rev-vdW-DF2 predicts that Al(N(CH3)3) adsorbed on Al-terminated γ-TiAl(110) has a shortest Al–Ti bond length between adsorbate and surface of 2.54 Å, a shortest Al-Al bond length at the adsorbate/surface interface of 2.60 Å, a r(Al–N) within the adsorbate of 2.06 Å and a r(C–N) within the adsorbate of 1.49 Å.
rev-vdW-DF2 predicts that AlCp adsorbed on Al-terminated Al3Ti(110) has a shortest Al–Ti bond length between adsorbate and surface of 2.59 Å, a shortest Al-Al bond length at the adsorbate/surface interface of 2.96 Å, a longest Al-C bond length in the adsorbate of 2.29 Å and a longest C-C bond length in the adsorbate of 1.43 Å.